r²SCAN gives Pd₃Au₃In₂ intermetallic in Pmmm a cell parameter a of 4.102 Å, a b-axis lattice constant of 4.146 Å, a length of lattice vector c of 8.034 Å, a mass density of 13.85 g cm⁻³, an average distance from each atom to its closest neighbor of 2.849 Å and a mean bond length at the Pd site for 12-fold coordination of 2.883 Å. r²SCAN gives the sodium molybdenum indium fluoride NaMoIn₂F₆ in P4/mmm a cell parameter a of 6.101 Å, a length of lattice vector c of 4.264 Å, a mass density of 4.839 g cm⁻³, an average distance from each atom to its closest neighbor of 2.263 Å and a mean bond length at the Mo site for 6-fold coordination of 2.066 Å. r²SCAN+D3(BJ) gives an antimony atom occupying a selenium lattice site (Sb_Se) (site 3 of 3) in Hf₃Sn₂S₇Se₃ in P3m1 (1 in 9) a cell parameter a of 3.685 Å, a length of lattice vector c of 30.37 Å, an average of the 3 shortest interatomic distances from the doping site of 2.876 Å and a volume change per atom of 0.778 %. r²SCAN gives a cadmium atom occupying a scandium lattice site (Cd_Sc) in scandium bismuth indium oxide ScBi₂InO₆ in R3 (25% Cd) a cell parameter a of 5.813 Å, a length of lattice vector c of 14.55 Å, an average of the 6 shortest interatomic distances from the doping site of 2.311 Å and a volume change per atom of 0.385 %. r²SCAN predicts that MgCdSe2 in Pmc21 has a cell parameter a of 4.283 Å, a b-axis lattice constant of 7.394 Å and a length of lattice vector c of 6.957 Å. r²SCAN predicts that Nb₁₄WZn intermetallic in P4/mmm has a cell parameter a of 6.558 Å and a length of lattice vector c of 6.573 Å. r²SCAN gives InGaSe3 in Cc a cell parameter a of 6.983 Å, a b-axis lattice constant of 12.06 Å, a length of lattice vector c of 7.003 Å, a mass density of 5.086 g cm⁻³, an average distance from each atom to its closest neighbor of 2.427 Å and an angle between the a and c axes of the conventional cell of 111.1 degrees. HSE06 predicts that HfZrN₂O in I4mm has a cell parameter a of 3.994 Å, a length of lattice vector c of 10.95 Å, a mass density of 5.968 g cm⁻³, an average distance from each atom to its closest neighbor of 2.025 Å and a shortest interatomic distance of 1.945 Å. r²SCAN gives Ag₄Hg₂Ge₂PS₇ in Cm (far pair) a cell parameter a of 24.63 Å, a b-axis lattice constant of 7.878 Å, a length of lattice vector c of 8.040 Å and a minimum distance between the two phosphorus atoms of 5.834 Å. HSE06 gives a lead atom occupying a zinc lattice site (Pb_Zn) in zinc metasilicate ilmenite (1 in 14) a cell parameter a of 4.768 Å, a length of lattice vector c of 14.10 Å, an average of the 3 shortest interatomic distances from the doping site of 2.225 Å and a volume change per atom of 3.123 %. r²SCAN gives Ni5CuAl4 in P4/mmm a cell parameter a of 2.878 Å, a length of lattice vector c of 13.95 Å, a mass density of 6.683 g cm⁻³, an average distance from each atom to its closest neighbor of 2.460 Å and a shortest interatomic distance of 2.435 Å. r²SCAN gives Fe substituting for Ga (4-fold site) in Ga2Al4N3P3 in Cm (1 in 4) a cell parameter a of 18.14 Å, a b-axis lattice constant of 3.500 Å, a length of lattice vector c of 5.686 Å, an average of the 2 shortest interatomic distances from the doping site of 2.032 Å and a volume change per atom of -0.112 %. PBEsol gives Sn substituting for Ti (site 1 of 3) in Ti3CrCN3 in R3m (8.33% Sn) a cell parameter a of 3.005 Å, a length of lattice vector c of 28.89 Å, an average of the 6 shortest interatomic distances from the doping site of 2.185 Å and a volume change per atom of 2.156 %. r²SCAN gives Sr₃Au₄Al₂ intermetallic in C2/m a cell parameter a of 11.66 Å, a b-axis lattice constant of 4.598 Å, a length of lattice vector c of 9.044 Å, a mass density of 8.163 g cm⁻³, an average distance from each atom to its closest neighbor of 2.792 Å and an angle between the a and c axes of the conventional cell of 112.1 degrees. r²SCAN gives Ga4AlPSb4 in R3m a cell parameter a of 4.257 Å, a length of lattice vector c of 52.01 Å, a mass density of 5.029 g cm⁻³, an average distance from each atom to its closest neighbor of 2.566 Å and a shortest interatomic distance of 2.369 Å. r²SCAN predicts that a selenium atom occupying a tellurium lattice site (Se_Te) in K₂TeBr₄I₂ in I4/m (1 in 4) has a cell parameter a of 7.590 Å, a length of lattice vector c of 11.48 Å, an average of the 6 shortest interatomic distances from the doping site of 2.670 Å and a volume change per atom of -1.520 %.